Calculated properties

[LAK on r2SCAN geometries] a-In-Ga-O (cation ratio In:Ga = 1:2), In atom (bonded to 5 O and 1 H; to 6 O without the defect; 1.97 Å from the defect) at interstitial H (charge -1; as H on metal; nearest metals In at 1.9 Å, In at 2.0 Å, Ga at 3.2 Å, Ga at 3.2 Å and In at 3.5 Å) (remark: such values missed their lab check, which had only other elements; a learned potential made the glass; usually not the lowest form at this charge; includes a lasting rearrangement of the glass): QCC C_Q for In-115 = -130 MHz
[r2SCAN with semicore states] amorphous In₂O₃ (a-In₂O₃), In atom (bonded to 6 O at 2.15 to 2.30 Å), defect-free, quenched sample 5 (remark: such values missed their lab check, which had only other elements; a learned potential made the glass): QCC C_Q for In-115 = -91 MHz
[DFT (r2SCAN)] amorphous In-Zn oxide (In:Zn = 2:1), In atom (neighbours O at 2.12, 2.13, 2.13 and 2.16 Å; H at 1.78 Å; nearest metal Zn at 3.03 Å; 1.78 Å from the defect) at an O vacancy holding one H (charge -1; as H on metal; the missing O was bonded to 3 In; nearest metals In at 1.9 Å, In at 2.0 Å, In at 2.7 Å, Zn at 3.0 Å and Zn at 3.1 Å) (remark: such values missed their lab check, which had only other elements; a learned potential made the glass; it may ionize in a larger cell; metals trap two of the electrons, and in HSE06 such forms are almost never as stable as charge +1): QCC C_Q for In-115 = -155 MHz, quadrupolar asymmetry parameter η_Q = 0.65
[LAK on r2SCAN geometries] a-In-Ga-O (cation ratio In:Ga = 2:1), In atom (bonded to 6 O at 2.13 to 2.32 Å), defect-free, quenched sample 6 (remark: such values missed their lab check, which had only other elements; a learned potential made the glass): QCC C_Q for In-115 = -167 MHz
[LAK on r2SCAN geometries] amorphous In-Zn oxide (In:Zn = 5:1), In atom (bonded to 5 O at 2.10 to 2.37 Å), defect-free, quenched sample 6 (remark: such values missed their lab check, which had only other elements; a learned potential made the glass): QCC C_Q for In-115 = 279 MHz
[LAK on r2SCAN geometries] amorphous In-Ga-Zn oxide (In:Ga:Zn = 1:4:1), In atom (bonded to 5 O; 2.84 Å from the defect) at interstitial H (charge -1; as H on metal; nearest metals In at 1.8 Å, Ga at 2.2 Å, Ga at 2.5 Å, Ga at 2.7 Å and In at 2.8 Å) (remark: such values missed their lab check, which had only other elements; a learned potential made the glass; usually not the lowest form at this charge; includes a lasting rearrangement of the glass): QCC C_Q for In-115 = -187 MHz
[DFT (r2SCAN)] a-In-Ga-O (cation ratio In:Ga = 3:1), In atom (bonded to 5 O; 3.38 Å from the defect) at an O vacancy holding one H (charge +1; as H on metal; the missing O was bonded to 3 In and 1 Ga; nearest metals In at 2.1 Å, Ga at 2.2 Å, In at 2.2 Å, In at 2.5 Å and In at 3.4 Å) (remark: such values missed their lab check, which had only other elements; a learned potential made the glass): QCC C_Q for In-115 = 289 MHz, quadrupolar asymmetry parameter η_Q = 0.60
[r2SCAN with semicore states] amorphous In-Ga-Zn-O (In:Ga:Zn = 2:3:1), In atom (bonded to 5 O at 2.07 to 2.33 Å), defect-free, quenched sample 7 (remark: such values missed their lab check, which had only other elements; a learned potential made the glass; the sign means little, as η is near 1): QCC C_Q for In-115 = 233 MHz
[HSE06 on r2SCAN geometries] a-In-Ga-O (cation ratio In:Ga = 1:1), In atom (bonded to 6 O; 3.74 Å from the defect) at an O vacancy (charge 0; the missing O was bonded to 3 In and 1 Ga; nearest metals In at 1.6 Å, In at 2.0 Å, Ga at 2.4 Å, In at 2.4 Å and In at 3.7 Å) (remark: such values missed their lab check, which had only other elements; a learned potential made the glass): QCC C_Q for In-115 = 341 MHz
[DFT (r2SCAN)] amorphous In-Ga-Zn-O (In:Ga:Zn = 3:1:1), In atom (bonded to 5 O; to 6 O without the defect; 2.87 Å from the defect) at interstitial H (charge -1; as a hydroxyl; nearest metals Zn at 2.4 Å, Zn at 2.7 Å, In at 2.7 Å, In at 2.9 Å and In at 2.9 Å) (remark: such values missed their lab check, which had only other elements; a learned potential made the glass; metals trap two of the electrons, and in HSE06 such forms are almost never as stable as charge +1; includes a lasting rearrangement of the glass): QCC C_Q for In-115 = 280 MHz, quadrupolar asymmetry parameter η_Q = 0.88
[LAK on r2SCAN geometries] amorphous In-Ga-Zn-O (In:Ga:Zn = 4:1:1), In atom (bonded to 6 O; 3.95 Å from the defect) at an O vacancy (charge 0; the missing O was bonded to 3 In; nearest metals In at 1.5 Å, In at 2.3 Å, In at 2.8 Å, In at 3.8 Å and In at 3.9 Å) (remark: such values missed their lab check, which had only other elements; a learned potential made the glass; includes a lasting rearrangement of the glass): QCC C_Q for In-115 = -95 MHz
[LAK on r2SCAN geometries] a-In-Zn-O (cation ratio In:Zn = 1:3), In atom (bonded to 4 O; to 5 O without the defect; 2.41 Å from the defect) at an O vacancy holding one H (charge +1; as H on metal; the missing O was bonded to 2 In and 2 Zn; nearest metals Zn at 1.9 Å, Zn at 2.2 Å, In at 2.4 Å, In at 2.4 Å and Zn at 3.1 Å) (remark: such values missed their lab check, which had only other elements; a learned potential made the glass): QCC C_Q for In-115 = 185 MHz